## trigonal Cd₂KRbP₂ in P-3m1
CAM-B3LYP results
calculated VBM–CBM gap: 3.43 eV

## Ta5WRu4 in P4/mmm
HSE06 results
calculated VBM–CBM gap: 0.00 eV